In<sub>2</sub>Al<sub>2</sub>S<sub>3</sub>Se (Pm), biaxially strained by -1.5% in the (010) plane by DFT (LDA) => computed E<sub>g</sub> 1.29 eV